a free-standing (011) film of 10 cation layers cut from polar orthorhombic (Pca21) ZrO2, polar axis c, bare | r²SCAN+rVV10 (remark: not checked against measurements; it may have no barrier to the lower form; only metastable; the k-mesh can miss a band edge) | ionization potential of the positively poled surface: 4.33 eV | ionisation energy I of the surface with negative bound charge: 6.26 eV | E$_{ea}$ (positively polarised face): 1.78 eV | χ (P⁻ surface): 3.71 eV | computed band gap (counting any surface states): 2.5 eV
a free-standing (0001) film of 7 cation layers cut from wurtzite (P63mc) ZnO, 2×2 cell, with 2 × (OH⁻ added on the positive face and H⁺ added on the negative face), doped with 1 Mg for Zn per 36 Å² cell, dopants in the outermost cation layer at the polarization's negative face | one-shot HSE06 on r²SCAN+rVV10 orbitals and geometries (remark: not checked against measurements; sensitive to the arrangement of H; the k-mesh can miss a band edge) | ionization potential of the positively poled surface: 5.31 eV | ionisation energy I of the surface with negative bound charge: 5.64 eV | E$_{ea}$ (positively polarised face): 2.70 eV | χ (P⁻ surface): 3.02 eV | computed band gap (counting any surface states): 2.6 eV
vacuum-separated Hf$_{0.5}$Zr$_{0.5}$O$_2$ (112) slab containing 7 cation planes and constructed from the tetragonal structure (space group P42/nmc), clean slab, Hf and Zr on alternating planes, indexed to a 3.6 × 3.6 × 5.2 Å bulk cell | HSE06 on r²SCAN+rVV10 geometries (remark: this method missed its lab check; it may have no barrier to the lower form; only metastable; the k-mesh can miss a band edge) | bulk-referenced ionization potential on the side with the higher vacuum level: 7.94 eV | ionisation energy from the bulk band edge (face with the lower vacuum level): 7.80 eV